DFT (r2SCAN) gives a Ga atom (bonded to 4 O; 2.16 Å from the defect) at an O vacancy (charge +2; the missing O was bonded to 1 In, 1 Ga and 1 Zn; nearest metals Ga at 2.2 Å, In at 2.3 Å, Zn at 2.3 Å, Zn at 2.7 Å and Zn at 3.2 Å) in InGaZnO4 quenched into the amorphous state at 3 K ps⁻¹ (remark: such values missed their lab check; a learned potential made the glass) a ⁷¹Ga QCC (C_Q) of 30.0 MHz and an asymmetry ηQ of the quadrupole coupling tensor of 0.51.